Simulation summary

Within SOGGA, InNb15 (Pm-3m) is found to have a density of states N(E) averaged over approximately EF ± 0.4 eV of 1.133 states/eV per atom.
The (100) facet of MgCaGe (Pnma) (18.5 Å thick layer) was studied in hybrid DFT (HSE06), where its surface energy γ equals 0.86 J/m².
A neutral Sb-site vacancy (V_{Sb}) in ordered In0.25Ga0.75As0.75Sb0.25 (R3m) (pure-element reservoirs, 32-atom supercell) was studied in DFT-PBEsol, where its defect formation enthalpy ΔHf equals 0.61 eV.
Within vdW-DF2, the (110) surface of NbVMn2 (P4/mmm) (6.2 Å film) is found to have a density of states N(E) averaged over approximately EF ± 0.2 eV of 1.067 states/eV per atom, a degree of spin polarisation around EF of -21.62 % and a largest on-site spin moment of 0.961 μ_B.
Substitutional Te on the I site (Te_{I}) (site 2 of 3) in germanium diiodide (R-3m) (4.17% Te doping) was studied in r²SCAN+rVV10 (remark: doubtful: the moment doesn't fit the electron count, so bands are partly filled on this k-mesh), where its total spin moment ms of the cell equals 0.779 μ_B and its largest on-site spin moment equals 0.157 μ_B.
Within DFT (r2SCAN), Zr5TiSn2 (Pm) is found to have an E_form of -0.36 eV atom⁻¹.
A freestanding sheet of Mo3S2Se4 (Cm) (1-layer) was studied in HSE06+D3(BJ) (remark: doubtful), where its electron affinity (EA) equals 3.70 eV.
The (11-20) surface of Nb4W2Mo3 (P-3m1) (6.8 Å film) was studied in HISS (remark: doubtful: it includes the strain energy of another functional's geometry), where its surface energy γ equals 3.31 J/m².
In3AgP2Se2 (P-4m2) was studied in hybrid DFT (HSE06), where its calculated largest energy gap near the Fermi level equals 0.946 eV and its calculated energy separation between the highest filled and lowest empty states equals 0.946 eV.
The (11-20) facet of In5Sr (P6/mmm) (10.3 Å thick layer) was studied in BLYP (remark: doubtful), where its density of states N(E) averaged over approximately EF ± 0.2 eV equals 0.515 states/eV per atom.
Within hybrid DFT (HSE06), the (100) facet of ordered Mg0.2Cd0.8Se (I-4) (4.8 Å thick layer) is found to have an electron affinity (EA) of 4.02 eV.
The (100) facet of Pt2MnSc (I4/mmm) (4.1 Å thick layer) was studied in vdW-DF, where its work function Φ equals 3.73 eV.
Within DFT (r2SCAN), a neutral O interstitial in Sr2MgAu4Ge3 (P-4m2) (30-atom cell) is found to have a largest displacement of a host atom of 0.189 angstrom.
Nb4GeSe8 (P-1) was studied in HSE12, where its density of states N(E) averaged over approximately EF ± 0.4 eV equals 0.341 states/eV per atom.
Within DFT-PBEsol, Ti substituting for Si in YSi2 (P6/mmm) (1 in 24) (remark: doubtful) is found to have a ΔE_sub of 0.31 eV.
CuNi2Fe3 (C2) was studied in DFT (r2SCAN), where its average volume per atom equals 11.4 Å³/atom.
Within LAK, Ru substituting for Al (site 1 of 4) in kyanite (Al2SiO5) (P-1) (1 in 8) is found to have a total spin moment ms of the cell of 1 μ_B and a largest on-site spin moment of 0.836 μ_B.
A neutral P-site vacancy (V_{P}) in ordered In1.5Al0.5NP (Amm2) (supercell of 32 atoms) was studied in DFT-PBEsol (remark: doubtful: the moment doesn't fit the electron count, so bands are partly filled on this k-mesh), where its total spin moment ms of the cell equals 0.546 μ_B and its largest on-site spin moment equals 0.038 μ_B.
In6TeS3Se2 (Cm) was studied in PET-OMAD-S+D3(BJ) (machine-learned potential) (remark: without LO-TO splitting), where its highest phonon wavenumber at q = 0 (without LO–TO splitting) equals 301 cm^-1.
Pb2OClI (C2/m) was studied in hybrid DFT (HSE06), where its calculated largest energy gap near the Fermi level equals 2.767 eV and its calculated energy separation between the highest filled and lowest empty states equals 2.767 eV.
A neutral Se-site vacancy (V_{Se}) (site 1 of 3) in a sheet of Pt3Hf2S7Se3 (supercell of 30 atoms) was studied in DFT (r2SCAN) (remark: doubtful), where its ionization energy equals 5.48 eV.
vanadium disulfide (R3m) was studied in HSE06+D3(BJ), where its net magnetic moment μ equals 0.33 μ_B/atom.
Within DFT-PBEsol, a (10-10)-oriented film of GaRhLa (~12 Å thick, indexed on the ordered crystal's axes, outermost La replaced by Zr) is found to have a mean NN distance of 2.657 angstrom, a thickness between the outermost atoms of 10.20 angstrom and a minimum distance d_min from a substitution site to any atom in the rest of the slab of 2.502 angstrom.
A neutral Rh antisite on the Ir site (Rh_{Ir}) in Rh5Ir4 (I4/mmm) (supercell of 27 atoms) was studied in SCAN+rVV10, where its density of states N(E) averaged over approximately EF ± 0.4 eV equals 1.063 states/eV per atom.